Calculated properties

## Cu6Sn5 (space group C2/c)
RPBE results
remark: on (110)
double layer's capacitance in RPBE: 17.6 μF/cm²
potential of zero charge in RPBE: -0.61 V

## Bi4Sb3Te (space group Pm)
RPBE results
remark: on (100)
double layer's capacitance in RPBE: 17.2 μF/cm²
potential of zero charge in RPBE: -0.85 V